Calculated properties

DFT (PBEsol) predicts that VMnAl$_2$ (space group F-43m, no. 216) (uniaxial strain ∥ [110]: -1%) (remark: without LO-TO splitting) has a top zone-centre optical mode of 427 cm⁻¹. r2SCAN meta-GGA gives YAgSe$_2$ (space group P2/m, no. 10) (remark: without LO-TO splitting) a top zone-centre optical mode of 208 cm⁻¹. DFT-LDA gives aluminum trichloride (space group R3̄, No. 148) (P = 4.5 GPa) (remark: without LO-TO splitting) a top zone-centre optical mode of 473 cm⁻¹. r2SCAN meta-GGA gives SrMgSe$_2$ (space group R-3m, no. 166) (under biaxial strain of +1.5% in the (0001) plane) a V/N of 25.9 A^3/atom.